DFT results

crystal & space group & case & theory & result \\
\hline
(Ba$_{0.65}$Ca$_{0.35}$)$_{2}$CuO$_{3}$ & Immm, No. 71 & random alloy & r2SCAN & mean magnitude of m$_{s}$(Cu) inside atomic spheres 0.43 μ_B \\
Ru$_{0.5}$Cr$_{0.5}$Si & P2$_{1}$3, No. 198 & random alloy & r2SCAN & mean magnitude of m$_{s}$(Cr) inside atomic spheres 1.74 μ_B \\
Co$_{21}$Ga$_{1.5}$Ti$_{0.5}$B$_{6}$ & Fm-3m, No. 225 & random alloy & r2SCAN & mean magnitude of m$_{s}$(Co) inside atomic spheres 1.36 μ_B; mean magnitude of m$_{s}$(Ti) inside atomic spheres 0.38 μ_B; mean magnitude of m$_{s}$(B) inside atomic spheres 0.09 μ_B \\
Sr$_{2}$V$_{0.467}$Rh$_{0.533}$O$_{4}$ & I4/mmm, No. 139 & random alloy & r2SCAN+U & mean magnitude of m$_{s}$(Rh) inside atomic spheres 0.13 μ_B; mean magnitude of m$_{s}$(V) inside atomic spheres 0.10 μ_B \\
Cr$_{1.25}$W$_{3.75}$Si$_{3}$ & I4/mcm, No. 140 & random alloy & r2SCAN & mean magnitude of m$_{s}$(Cr) inside atomic spheres 1.86 μ_B \\
Cu$_{2}$Zn$_{0.75}$Mn$_{0.25}$SiSe$_{4}$ & Pmn2$_{1}$, No. 31 & random alloy & r2SCAN & mean magnitude of m$_{s}$(Mn) inside atomic spheres 4.25 μ_B \\
Cu$_{2}$Cd$_{0.25}$Mn$_{0.75}$GeS$_{4}$ & Pmn2$_{1}$, No. 31 & random alloy & r2SCAN & mean magnitude of m$_{s}$(Mn) inside atomic spheres 4.16 μ_B \\
SrV$_{0.5}$Ge$_{0.5}$O$_{3}$ & Pm-3m, No. 221 & random alloy & r2SCAN+U & mean magnitude of m$_{s}$(V) inside atomic spheres 0.79 μ_B \\
Y$_{2}$Mo$_{0.5}$Ti$_{1.5}$O$_{7}$ & Fd-3m, No. 227 & random alloy & r2SCAN+U & mean magnitude of m$_{s}$(Mo) inside atomic spheres 1.10 μ_B \\
Cu$_{2}$Cd$_{0.75}$Mn$_{0.25}$SiSe$_{4}$ & Pmn2$_{1}$, No. 31 & random alloy & r2SCAN & mean magnitude of m$_{s}$(Mn) inside atomic spheres 4.29 μ_B \\
Pd$_{0.746}$Pt$_{0.254}$ & Fm-3m, No. 225 & random alloy & r2SCAN & mean magnitude of m$_{s}$(Pd) inside atomic spheres 0.41 μ_B; mean magnitude of m$_{s}$(Pt) inside atomic spheres 0.49 μ_B \\
Zn$_{0.938}$Cr$_{0.062}$O & P6$_{3}$mc, No. 186 & random alloy & r2SCAN & mean magnitude of m$_{s}$(Cr) inside atomic spheres 2.62 μ_B \\